Calculated properties

single N-for-O substitution in a low-density model of amorphous InGaZnO4 at 5.53 g/cm³, O site coordinated by one Ga (1.86 Å), one Zn (1.94 Å) and two In (2.32, 2.40 Å) in the pristine host | DD-PBE0 (remark: a learned potential made the glass; not checked against measurements, and a related check on crystals missed; a single hole may be bound too weakly; one site in one model) | effective correlation energy U 0.04 eV